Formula	Space group	Case	Method	Remark	Result
monoclinic HfO2	P21/c	F on O's site next to Y on Hf's site, charge +1, spin 1/2, on the O site with 3 Hf at a mean 2.08 Å, about C1 symmetry	r2SCAN on HSE06 geometries	-	combined contribution of all fluorine atoms to the net spin magnetisation 0.00 electrons; combined contribution of all hafnium atoms to the net spin magnetisation -0.04 electrons; combined contribution of all oxygen atoms to the net spin magnetisation 1.04 electrons; combined contribution of all yttrium atoms to the net spin magnetisation 0.00 electrons
a bilayer of HfSSe (S-Hf-Se from the bottom) on HfSSe (Se-Hf-S from the bottom) in AcB CaB stacking	-	sites lettered from the bottom, anions in capitals	rev-vdW-DF2 with spin-orbit coupling	not checked against measurements	average electrostatic potential at the top-layer atoms relative to the bottom-layer atoms -18.2 mV
Ga2O3 in the amorphous phase	-	O atom (bonded to 3 Ga; 3.34 Å from the defect) at an O vacancy (charge +2; the missing O was bonded to 2 Ga; nearest metals Ga at 2.5 Å, Ga at 2.9 Å, Ga at 3.2 Å, Ga at 3.4 Å and Ga at 3.6 Å)	DFT (r2SCAN)	such values missed their lab check; a learned potential made the glass; includes a lasting rearrangement of the glass	¹⁷O quadrupolar coupling constant C_Q 5.72 MHz; EFG tensor asymmetry 0.31
interstitial H near the interface of amorphous HfO2 on monolayer MoS2	-	0.4 Å into the monolayer MoS2 from interface 2, bonded to 1 O at charge +1, bonded to 1 Hf at charge -1	HSE06+D3(BJ)	one site in one model; this method missed its lab check	A_iso(95Mo) of the atom with the highest spin population, q = 0 42.9 MHz
H3O⁺-assisted cleavage of the Si–N bond by HF in water for the Si(NH2)3-N(CH3)SiH3 cluster model of SiCN	-	3 further explicit waters, etchant at 1 mol/L, its parts already together, an alternative to the lowest path found, associative path	LC-ωPBE-D3(BJ)/SMD//B3LYP-D4	this method missed its lab check; rough, as a constrained structure stands in for a saddle; ωB97M-V's Si-N barriers are far below those from measured etch rates	Gibbs free energy barrier at 25 °C (largest rise from the reactants or any preceding minimum) 57.2 kJ mol⁻¹
CHCHCCHCHCHCO* → CHCHCCHCHCHC* + O* on Rh(100)	-	-	optB88-vdW//rev-vdW-DF2	not checked against measurements	reaction energy relative to isolated adsorbed species, without coadsorbate interactions 0.37 eV
amorphous In-Ga-Zn oxide (In:Ga:Zn = 4:1:1)	-	In atom (bonded to 5 O; to 6 O without the defect; 2.46 Å from the defect) at an O vacancy with one H 3.6 Å away (charge -1; as H on metal; the missing O was bonded to 2 In, 1 Ga and 1 Zn; the metals nearest to the vacant site are Zn at 1.8 Å, In at 1.8 Å, Zn at 2.5 Å, In at 2.7 Å and In at 3.5 Å)	DFT (r2SCAN)	such values missed their lab check, which had only other elements; a learned potential made the glass; it may ionize in a larger cell; metals trap two of the electrons, and in HSE06 such forms are almost never as stable as charge +1	¹¹⁵In nuclear quadrupole coupling constant (C_Q) 308 MHz; EFG tensor asymmetry 0.29
bare Al(111)	-	ordered monolayer of the carboxylic acid C3H6O2 (R-COOH → RCOO* + ½ H2, R = ethyl), 3.63 molecules per nm², 1 per cell	r2SCAN+rVV10 on rev-vdW-DF2 geometries	this kind of calculation missed its lab check; such changes were mostly too negative; a thicker slab binds a little more weakly	Φ_coated − Φ_uncoated -1.77 eV
bixbyite In2O3	#206	Ir(In) defect, S6-symmetric In site, charge +1, 1 unpaired electron, no free-carrier scattering, 1e20 defects/cm³	r2SCAN + T-matrix and Boltzmann transport	this method missed its lab check on dopants that give free carriers; the defect's scattering is probably a little low; leaves out scattering by the defect's spin or reorientation	lattice thermal conductivity κL at 200 K 21.1 W/(m K); lattice thermal conductivity κL at 400 K 9.28 W/(m K); lattice thermal conductivity κL at 600 K 6.19 W/(m K)
α-cristobalite SiO2(101) with 4.9 single silanols per nm²	-	reaction O-Cr(acac)2* + H2O → O-Cr(OH)(acac)* + Hacac (co-reactant's ligand exchange; following O-H* + Cr(acac)3 → O-Cr(acac)2* + Hacac; the grafted Cr is bonded to one O and one OH of the surface), 1.63 nm² cell	r2SCAN+rVV10	this method missed its lab check on barriers; a lower path may exist; the saddle may be that of another motion	barrier height referenced to the adsorbed state 1.13 eV; TS energy vs. separated reactants 0.24 eV; reverse reaction barrier relative to the adsorbed product state 0.05 eV
atomic O adsorbed on Ir(211) precovered with 5.5 O per nm²	-	1.09 nm² cell	rev-vdW-DF2	-	d(O_ads–Ir_surf), shortest 1.93 angstrom
non-centrosymmetric orthorhombic Pca21 HfO2 with S on 1.56% of the anion positions	-	stress-free, Hf32O63S cell, single domain, axis 1 the long one and 3 along the polarization as counted from fluorite	DFT (r2SCAN)	not checked against measurements	elastic stiffness C44 93 GPa; elastic stiffness C55 92 GPa; elastic stiffness C66 133 GPa